Within HSE, Ca4CmO(BO3)3 (space group Cm) is found to have a calculated minimum direct energy gap of 5.67 eV and a calculated SOC-corrected band gap of 5.12 eV.
AgWSbO6 (space group P-31c) was studied in r²SCAN, where its calculated minimum direct energy gap equals 1.03 eV and its calculated SOC-corrected band gap equals 0.78 eV.
Within HSE, LiGdPtSn (space group F-43m, #216) is found to have a calculated minimum direct energy gap of 1.47 eV and a calculated SOC-corrected band gap of 1.00 eV.
KAuPuSe3 (space group Cmcm, #63) was studied in HSE, where its calculated minimum direct energy gap equals 0.76 eV.
CoTcCl6 (space group C2/m, #12) was studied in r²SCAN+U+rVV10, where its calculated minimum direct energy gap equals 1.90 eV.
MnRh2Te4 (space group Fd-3m, #227) was studied in HSE, where its calculated minimum direct energy gap equals 1.18 eV.
CeBr3F (space group Pmma) was studied in r²SCAN+rVV10, where its calculated minimum direct energy gap equals 0.70 eV.
Ag2PbSiF8 (space group P2/m) was studied in HSE, where its calculated minimum direct energy gap equals 3.87 eV, its calculated SOC-corrected band gap equals 3.55 eV and its calculated SOC-corrected minimum direct gap equals 3.62 eV.
BaCuAmS3 (space group Cmcm, #63) was studied in HSE, where its calculated minimum direct energy gap equals 1.72 eV.
BaIn2PaBr8 (space group P2/m, #10) was studied in HSE, where its calculated minimum direct energy gap equals 2.99 eV.
TlTaSBr4 (space group C2, #5) was studied in HSE, where its calculated minimum direct energy gap equals 2.95 eV, its calculated SOC-corrected band gap equals 2.79 eV and its calculated SOC-corrected minimum direct gap equals 2.88 eV.
SnGe2Br6 (space group P-3m1, #164) was studied in HSE, where its calculated minimum direct energy gap equals 2.62 eV, its calculated SOC-corrected band gap equals 2.56 eV and its calculated SOC-corrected minimum direct gap equals 2.57 eV.
ordered Cs0.5K0.5Fe2S3 (space group Amm2, #38) was studied in r²SCAN, where its calculated minimum direct energy gap equals 1.42 eV.
Within HSE, FrLaZnSe3 (space group Cmcm, #63) is found to have a calculated minimum direct energy gap of 2.98 eV, a calculated SOC-corrected band gap of 2.85 eV and a calculated SOC-corrected minimum direct gap of 2.85 eV.
Within HSE, LiMnIn2Br5 (space group Cmc21, #36) is found to have a calculated minimum direct energy gap of 2.69 eV.
Within HSE, CdVI4 (space group C2/m, #12) is found to have a calculated minimum direct energy gap of 3.01 eV and a calculated SOC-corrected band gap of 2.68 eV.